DFT results

compound; symmetry; case; method; remark; result; observed
(100) α-zirconium monosilicide surface; Pnma; 3.5 Å thick layer; r2SCAN meta-GGA; -; mean density of states in a window of roughly ±0.2 eV centred on EF 0.636 states/eV per atom; -
Lu2GeSiO7; Cm; -; r2SCAN meta-GGA; -; formation energy from the elements -3.2 eV/atom; -
AlGa5As6; P31m; -; PET-OMAD-S (machine-learned potential); -; "highest Gamma-point phonon wavenumber of the calculated cell 338.1 cm-1; formation energy referenced to the P63mc phases of GaAs and AlAs 2.223 meV atom⁻¹"; -
(110) CuAgO4 surface; Imma; 6.1 Å thick layer; GGA-PBEsol; -; mean density of states in a window of roughly ±0.2 eV centred on EF 0.827 states/eV per atom; -
In3Al2As2Sb3; Imm2; (100) surface, 8.9 Å film; GGA-PBE; -; surface energy 0.4 J m-2; -
MoSi3C4; P3m1; Sb_Si (site 3 of 3), 1/12 substitution; DFT-LDA; doubtful: it includes the strain energy of another functional's geometry; substitutional energy 3.3 eV; -
(110) ZrHfCN surface; P4/mmm; 4.6 Å thick layer; PET-MAD-S 1.6 (machine-learned potential); -; surface energy 1.8 J m-2; -
KAlTi2O6; Amm2; (110) surface, 6.4 Å film; MACE-MPA-0 (machine-learned potential); -; surface energy 1.0 J m-2; -
Ta2Si (ditantalum silicide); Ibam; Nb_Ta, biaxial ε∥ = -1% on (100), 6.25% Nb; DFT-LDA; -; "lattice constant a 6.032 angstrom; b-axis lattice constant 6.155 angstrom; unit-cell parameter c 4.959 angstrom; mean dopant-site bond length (CN = 15) 2.975 angstrom; change in cell volume per atom 0.025 %"; -
(010) NbHfN2 surface; C2/m; 7.7 Å thick layer; r2SCAN meta-GGA; doubtful: it includes the strain energy of another functional's geometry; surface energy 2.6 J m-2; -
(010) In2Sc3N5 surface; Immm; 6.8 Å thick layer; r2SCAN meta-GGA; -; "average nearest-neighbor distance 2.241 angstrom; slab thickness between the outermost nuclei 4.637 angstrom; shortest interatomic contact 2.195 angstrom"; -
Ba2FeNbO6 (BFN); P4/mmm; -; r2SCAN+rVV10; not the ground state; "mean density of states in a window of roughly ±0.4 eV centred on EF 0.114 states/eV per atom; spin polarisation near the Fermi level -36.71 %; largest atomic spin magnetic moment 3.770 μ_B"; -
Ti2ZrHfO8; P2; -; GGA-PBEsol; -; cell volume per atom 13 Å3/atom; -
Zn3Hg2S5; R3m; -; HSEsol; -; computed direct gap Eg,dir 1.254 eV; -
(10-10) hexagonal close-packed ruthenium metal surface; -; 14.0 Å thick layer; GGA-PBE; -; WF 4.8 eV; work function 4.6 eV (single crystal, (10-10) face, recommended from several methods)
CdCs2Cl2F2; I4/mmm; -; DFT-LDA; -; effective mass of electrons 0.51 m_0; -